A S_O-S_O pair in monoclinic hafnium oxide in P21/c, No. 14 (charge 0, on the O site with 3 Hf at 2.04 to 2.14 Å, atom: Hf with 5 O at 2.07 to 2.31 Å and 2 S at 2.39 to 2.43 Å, 2.4 Å from the defect) was studied in HSE06 ΔSCF on r2SCAN geometries (remark: such values missed their lab check, which had only other elements; the frozen core may make Hf's shifts 10 to 20% too large), where its core-level Hf 4f binding-energy shift (relative to the perfect crystal) equals -0.56 eV. A Hf atom (bonded to 7 O at 2.02 to 2.71 Å; bonded to the added O; 1.6 Å into the amorphous HfO2 from the interface) at interstitial O (charge 0; 1.8 Å into the amorphous HfO2 from the interface) in a stack of amorphous HfO2 on amorphous SiO2 was studied in HSE06 ΔSCF (remark: atoms' shifts narrowly missed their lab check; one small model of the interface; includes a wider rearrangement of the stack; atoms move off their sites; the frozen core made Hf's shifts 21% too large in test molecules), where its core-level Hf 4f binding-energy shift (relative to the mean line inside the amorphous HfO2 without the defect) equals -0.01 eV.